First-principles data

compound; system; theory; remark; lowest-formation-energy charge state across the whole amorphous In₃GaZn₂O₈ band gap [e]
O vacancy with added F near the amorphous HfO₂/amorphous In₃GaZn₂O₈ interface; 0.1 Å into the amorphous HfO2 from interface 1; DFT-r2SCAN; "one site in one model; shallow levels aren't counted"; 1
an O vacancy near the interface of amorphous Al2O3 on amorphous In3GaZn2O8; 6.8 Å into the amorphous In3GaZn2O8 from interface 1, at a site bonded to 1 Ga + 1 In + 2 Zn; DFT-r2SCAN; "one site in one model; shallow levels aren't counted; includes a wider rearrangement of the stack; a lower structure may be missing"; 2